Computed values

transition-state theory on RPBE//r2SCAN+rVV10 gives the reaction O-H* + NbF5 → O-NbF4* + HF (first ligand exchange) on α-cristobalite SiO2(101) with 4.9 single silanols per nm² (1.63 nm² cell) (remark: r2SCAN+rVV10 missed its lab check on barriers; the products lie above the transition state) a log10 of the reaction rate per free site (s⁻¹) from the gas phase at 1 Torr and 200 °C of -5.0, a log10 of the reaction rate per free site (s⁻¹) from the gas phase at 1 Torr and 300 °C of -4.2, a log10 of the reaction rate per free site (s⁻¹) from the gas phase at 1 Torr and 400 °C of -3.5, a log10 of the rate constant (s⁻¹) for reaction from the adsorbed state at 100 °C of 1.3, a log10 of the rate constant (s⁻¹) for reaction from the adsorbed state at 200 °C of 3.5 and a log10 of the rate constant (s⁻¹) for reaction from the adsorbed state at 300 °C of 5.0.
transition-state theory on HSE06-D3(BJ)//r2SCAN+rVV10 with a ωB97M-V cluster correction predicts that the reaction GeCl4(g) → GeCl3* + Cl* (dissociative adsorption) at two bonded surface atoms (bare Si and bare Si) on hydrogen-passivated silicon (110) surface outside the reaction site (1.25 nm² supercell) (remark: r2SCAN+rVV10 missed its lab check on barriers) has a log10 of the reaction rate per free site in s⁻¹ from the gas at 1 Torr and 400 °C of 3.3, a log10 of the reaction rate per free site in s⁻¹ from the gas at 1 Torr and 600 °C of 3.0, a log10 of the reaction rate per free site in s⁻¹ from the gas at 1 Torr and 800 °C of 2.8, a log10 of the reaction rate per free site in s⁻¹ from the gas at 1 Torr and 1000 °C of 2.7, a log10 of the rate constant in s⁻¹ from the adsorbed state at 400 °C of 10.9 and a log10 of the rate constant in s⁻¹ from the adsorbed state at 600 °C of 11.2.
transition-state theory on RPBE//r2SCAN+rVV10 predicts that the reaction SnCl4(g) + H* → SnCl3* + HCl(g) (exchange with a surface group; the two bonds swap partners) at a surface Ge atom next to Ge on Si(001)-(2×1)-H surface (2.36 nm² supercell) (remark: not checked against measurements; other bonds change too) has a log10 of the reaction rate per free site in s⁻¹ from the gas at 1 Torr and 400 °C of -11.9, a log10 of the reaction rate per free site in s⁻¹ from the gas at 1 Torr and 600 °C of -8.6, a log10 of the reaction rate per free site in s⁻¹ from the gas at 1 Torr and 800 °C of -6.5 and a log10 of the reaction rate per free site in s⁻¹ from the gas at 1 Torr and 1000 °C of -5.1.